Simulation summary

K2CuCl (Cmcm, no. 63), on the lattice of K2CuBr by DFT-LDA → calculated bandgap energy 0.00 eV
Na2InYIBr5 (P1, no. 1) by r2SCAN meta-GGA → calculated bandgap energy 3.37 eV
Al5P3As2 (Cm) by DD-RSH-CAM → calculated bandgap energy 2.35 eV
B-vanadium pentoxide (C2/c, no. 15), +4.5% biaxial strain in the (010) plane by HSE06 hybrid DFT → calculated bandgap energy 2.56 eV [measured: unstrained V2O5 (Pmmn): band gap 2.23 eV]
AuAlS2 (I-42d, no. 122) by HSE06 hybrid DFT → calculated bandgap energy 1.93 eV
AgHg2InSe4 (I-42m, no. 121), -3% biaxial strain in the (001) plane, other dimensions held by HSE06 hybrid DFT → calculated bandgap energy 0.49 eV
Mg3Zn2S4Te (P1, no. 1) by DFT (PBEsol) → calculated bandgap energy 2.37 eV
In4Al2As3Bi3 (P3m1, no. 156) by HISS+SOC (remark: doubtful: so small a gap may close between the k-points) → calculated bandgap energy 0.06 eV
Pb3Sn3S4Se2 (P3m1, no. 156), +1% uniaxial strain along [0001] by B3PW91 → calculated bandgap energy 0.93 eV
Fe3Ge (Pm-3m, no. 221), -3% uniaxial strain along [111] by HSE06 hybrid DFT → calculated bandgap energy 0.00 eV
GaAl2Sb3 (I-4m2, no. 119), at 1.5 GPa by evGW@r2SCAN (remark: doubtful: the pseudopotential, basis or grid may have caused an error) → calculated bandgap energy 1.57 eV
Ti3Ga (P63/mmc, no. 194), on the lattice of Ti3Sn by HSE12s → calculated bandgap energy 0.00 eV
BaPdO3 (R-3), on the lattice of CaPdO3 by DD-r2SCANH → calculated bandgap energy 1.82 eV
Y4In2O9 (Cm, no. 8) by r2SCAN meta-GGA → calculated bandgap energy 2.82 eV
Y2HfC3 (I4/mmm) by rev-vdW-DF2 → calculated bandgap energy 0.00 eV
MgCdZn2Se4 (I-42m, no. 121) by DD-RSH-CAM → calculated bandgap energy 2.93 eV